| formula | space group | system | theory | remark | ΔEf [eV] |
|---|---|---|---|---|---|
| Ni2GeSi | P21/m | neutral Ni-on-Ge antisite, 32-atom cell, from the pure elements | DFT-PBEsol | doubtful: it includes the strain energy of another functional's geometry | 1.50 |
| monoclinic CsAsSe2 | No. 14 | neutral Vac_Se (site 4 of 4), 32-atom supercell, referenced to the pure elements | DFT-PBEsol | - | 1.04 |
| orthorhombic cobalt nickel silicide Co3NiSi8 | No. 65 | neutral Vac_Si (next to 3 Co and 1 Ni), 24-atom supercell, referenced to the pure elements | DFT (r2SCAN) | - | 2.56 |
| Li16Nb2N8O | R-3 | neutral N vacancy (site 1 of 2), 27-atom cell, from the pure elements | DFT (r2SCAN) | doubtful: it includes the strain energy of another functional's geometry | 4.72 |
| monoclinic CrPAs | No. 12 | neutral P_As, 36-atom supercell, referenced to the pure elements | DFT-PBEsol | - | -0.42 |
| monoclinic Al5P4As | No. 8 | neutral P_Al (next to 2 As and 2 P), 30-atom supercell, referenced to the pure elements | DFT (r2SCAN) | - | 3.33 |
| tetragonal aluminum antimonide (AlSb) | No. 119 | neutral Sb_Al, +1.6% biaxial (001) strain, 54-atom supercell, Al-rich conditions | PET-OMat-S (machine-learned potential) | - | 1.72 |
| rhombohedral InAlPAs | No. 160 | neutral In_P, 28-atom supercell, referenced to the pure elements | DFT-PBEsol | - | 3.23 |
| trigonal Bi4P2Te5Se | No. 156 | neutral Vac_Te (site 2 of 5), 36-atom supercell, referenced to the pure elements | DFT-PBEsol | - | 1.32 |
| monoclinic AgCuPO4 | No. 14 | neutral Ag_P, 28-atom supercell, referenced to the pure elements | DFT (r2SCAN) | - | 9.74 |
| beta-silicon nitride | - | neutral Vac_N (site 1 of 2), 28-atom host supercell, Si-rich regime | vdW-DF-cx | doubtful: it includes the strain energy of another functional's geometry | 3.68 |
| GaTe | - | neutral Ga-on-Te antisite in a sheet, 36-atom cell, Te-rich | DFT-PBE | - | 2.83 |
| LaIr3Ge2 | P6/mmm | neutral La vacancy, 36-atom cell, from the pure elements | PET-OMAD-S (machine-learned potential) | - | 4.35 |
| trigonal cadmium zinc sulfide CdZnS2 | No. 156 | neutral Zn_i, 36-atom supercell, referenced to the pure elements | DFT (LDA) | doubtful: it includes the strain energy of another functional's geometry | 1.97 |
| HfZrC2 | R-3m | neutral C vacancy, 28-atom cell, from the pure elements | DFT-PBE | - | 1.22 |
| BiSb3Se3Te3 | - | neutral Vac_Se (next to 2 Bi and 4 Sb) in a sheet, 20-atom supercell, referenced to the pure elements | DFT-PBEsol | - | 1.90 |
| InS | C2/m | neutral S interstitial, under +1% of biaxial strain in the (001) plane, 36-atom cell, In-rich | PET-OMat-S (machine-learned potential) | doubtful: it includes the strain energy of another functional's geometry | 2.45 |
| tetragonal dihafnium silicide (Hf2Si) | No. 140 | neutral Vac_Hf, 24-atom host supercell, Si-rich regime | DFT (LDA) | - | 3.40 |
| Ge3Si3N8 | R-3m | neutral Ge-on-Si antisite (6-fold site), 28-atom cell, from the pure elements | PW91 | doubtful: it includes the strain energy of another functional's geometry | 2.54 |
| tetragonal indium aluminum phosphide InAlP2 | No. 115 | neutral Vac_Al, 32-atom supercell, referenced to the pure elements | DFT-PBEsol | - | 5.03 |
| tetragonal PdGa5 intermetallic | No. 140 | neutral Pd_Ga (9-fold site), 48-atom host supercell, Ga-rich regime | MACE-MPA-0 (machine-learned potential) | - | 0.65 |
| trigonal indium scandium aluminum oxide In2ScAlO4 | No. 164 | neutral Al_Sc, 32-atom supercell, referenced to the pure elements | optB88-vdW | doubtful: it includes the strain energy of another functional's geometry | 1.42 |
| trigonal cadmium mercury sulfide CdHg2S3 | No. 156 | neutral Vac_Hg (site 1 of 2), 24-atom supercell, referenced to the pure elements | PET-OMat-S+D3(BJ) (machine-learned potential) | - | 2.58 |
| monoclinic gallium vanadium carbide GaVC2 | No. 8 | neutral Va_C (site 8 of 10), 40-atom supercell, referenced to the pure elements | DFT-PBEsol | - | -0.09 |
| wolframite InTaO4 | P2/c | neutral Cu interstitial, 24-atom cell, from the pure elements | r2SCAN+D3(BJ) | - | 4.33 |
| trigonal magnesium antimonide (Mg3Sb2) | No. 164 | neutral Vac_Sb, 45-atom host supercell, Sb-rich regime | MACE-MPA-0 (machine-learned potential) | - | 2.09 |
| hexagonal indium gallium nitride InGa3N4 | No. 186 | neutral N_i, 48-atom supercell, referenced to the pure elements | DFT-PBEsol | - | 3.58 |
| monoclinic WTi3Si3Ge | No. 6 | neutral Vac_Si (next to 4 Ge, 2 Si, 4 Ti and 2 W), 32-atom supercell, referenced to the pure elements | DFT (r2SCAN) | - | 2.32 |
| Ga5Al2Sb7 | Imm2 | neutral Al vacancy, 28-atom cell, from the pure elements | DFT (r2SCAN) | doubtful | 2.61 |
| hexagonal tungsten molybdenum selenide WMoSe4 | No. 187 | neutral H_i, 24-atom supercell, referenced to the pure elements | SevenNet-0 (machine-learned potential) | doubtful: it includes the strain energy of another functional's geometry | 1.17 |
| rhombohedral ZnAl6 intermetallic | No. 166 | neutral N_i, 28-atom host supercell, Al-rich regime | MACE-MPA-0 (machine-learned potential) | - | -1.13 |
| rhombohedral germanium telluride | - | neutral Vac_Ge, 32-atom host supercell, Te-rich regime | optB88-vdW | - | 0.76 |